Calculated properties

With r²SCAN, we obtain for Al at the Σ11 (113)[1-10] symmetric tilt grain boundary in fcc Ir (substituting on the most compressed Ir site, one solute atom per 0.86 nm²) (remark: this method missed its lab check) an impurity segregation energy with respect to the substitutional position in bulk Ir (negative = attractive) of 0.01 eV.